| formula | symmetry | system | method | remark | net spin within the atom's Voronoi cell [electrons] |
|---|---|---|---|---|---|
| 4H-carborundum | #186 | complex formed by an interstitial F atom and F at the C position (F(i)–F(C)), 4H polytype, charge +1, spin 1/2, on the quasi-cubic site of C, about C1 symmetry, nucleus: Si with 1 F at 1.76 Å and 3 C at 1.83 to 1.85 Å, 3.51 Å from the atom with the most spin | DD-PBE0 on HSE06 geometries | probably depends on the cell's size | 0.045 |
| diamond cubic elemental silicon | #227 | substitutional Ag (AgSi), charge -2, spin 1/2, about C1 symmetry, nucleus: Si with 3 Si at 2.31 to 2.36 Å and 1 Ag at 2.40 Å, 3.79 Å from the atom with the most spin | DD-PBE0 on HSE06 geometries | - | 0.134 |